Computed values

crystal	system	theory	remark	result
a-SiO2 (4.1 OH/nm²)	(2,4-dimethylpentadienyl)(ethylcyclopentadienyl)ruthenium adsorbed on a full inhibitor layer of butylphosphonic acid (bound by BuPO3H2 + OH* → PC4H10O3* + H2O; 3.4 per nm²), less one molecule per cell,, surface cell area 1.45 nm²	transition-state theory on rev-vdW-DF2//r²SCAN+rVV10	not checked against measurements; one patch of a glass that a learned potential made; the slab has a lower form; with estimated vibrations	Arrhenius activation energy of molecular desorption (250 °C) 0.77 eV; log10 of the rate constant of molecular desorption in s⁻¹ (150 °C) 9.7; log10 of the rate constant of molecular desorption in s⁻¹ (250 °C) 11.5; log10 of the rate constant of molecular desorption in s⁻¹ (350 °C) 12.7
amorphous Al2O3 with 7.2 OH per nm²	W(CO)6 adsorbed on a full inhibitor layer of (dimethylamino)trimethylsilane (bound by SiMe3(NMe2) + H* → SiC3H9* + C2H7N; 2.7 per nm²), less one molecule per cell,, 1.11 nm² cell	transition-state theory on HSE06-D3(BJ)//r²SCAN+rVV10	not checked against measurements; one patch of a glass that a learned potential made; the slab has a lower form; with estimated vibrations	Arrhenius activation energy of molecular desorption (250 °C) 0.66 eV; log10 of the rate constant of molecular desorption in s⁻¹ (150 °C) 8.6; log10 of the rate constant of molecular desorption in s⁻¹ (250 °C) 10.2; log10 of the rate constant of molecular desorption in s⁻¹ (350 °C) 11.2
a-HfO2 (6.7 OH/nm²)	tetrakis(dimethylamido)hafnium adsorbed on a full inhibitor layer of ethanol (bound by EtOH + OH* → C2H5O* + H2O; 5.9 per nm²), less one molecule per cell,, surface cell area 1.19 nm²	transition-state theory on ωB97M-V//r²SCAN+rVV10	not checked against measurements; one patch of a glass that a learned potential made; with estimated vibrations	Arrhenius activation energy of molecular desorption (250 °C) 0.85 eV; log10 of the rate constant of molecular desorption in s⁻¹ (150 °C) 8.9; log10 of the rate constant of molecular desorption in s⁻¹ (250 °C) 10.9; log10 of the rate constant of molecular desorption in s⁻¹ (350 °C) 12.2
bare W(110)	methoxo(methyl)bis(methylcyclopentadienyl)hafnium adsorbed on a full inhibitor layer of acetylacetone (enol) (bound by Hacac → C5H7O2* + ½ H2; 2.7 per nm²), less one molecule per cell,, 1.48 nm² cell	transition-state theory on rev-vdW-DF2//r²SCAN+rVV10	not checked against measurements; with estimated vibrations	Arrhenius activation energy of molecular desorption (250 °C) 1.46 eV; log10 of the rate constant of molecular desorption in s⁻¹ (150 °C) 3.6; log10 of the rate constant of molecular desorption in s⁻¹ (250 °C) 7.0; log10 of the rate constant of molecular desorption in s⁻¹ (350 °C) 9.2
bare Ru(0001) slab	RuO4 adsorbed on a full inhibitor layer of aniline (bound by aniline → C6H6N* + ½ H2; 1.9 per nm²), surface cell area 1.57 nm²	transition-state theory on r²SCAN+rVV10	not checked against measurements; with estimated vibrations	Arrhenius activation energy of molecular desorption (250 °C) 4.70 eV; log10 of the prefactor of molecular desorption in s⁻¹ (250 °C) 17.2; log10 of the rate constant of molecular desorption in s⁻¹ (150 °C) -38.8; log10 of the rate constant of molecular desorption in s⁻¹ (250 °C) -28.1; log10 of the rate constant of molecular desorption in s⁻¹ (350 °C) -20.8
β-Si3N4(0001) with 6.0 OH and 6.0 NH per nm²	bis(2,4-dimethylpentadienyl)ruthenium adsorbed, 1.50 nm² cell	transition-state theory on optB88-vdW//r²SCAN+rVV10	not checked against measurements; the slab has a lower form	Arrhenius activation energy of molecular desorption (250 °C) 0.90 eV; log10 of the rate constant of molecular desorption in s⁻¹ (150 °C) 7.0; log10 of the rate constant of molecular desorption in s⁻¹ (250 °C) 9.1; log10 of the rate constant of molecular desorption in s⁻¹ (350 °C) 10.4; log10 of the rate constant of molecular desorption in s⁻¹ (450 °C) 11.4